At the HISS level, O vacancy with added N near the amorphous HfO2/amorphous In2O3 interface (depth in a-HfO2 = 0.0 Å, relative to interface 1) (remark: one site in one model; a metastable level in HSE06; the same calculation in HSE06 missed its lab check) shows an Et − Ev (+1/0), a-In2O3 of 2.59 eV and an Et − Ev (0/-1), a-In2O3 of 2.14 eV.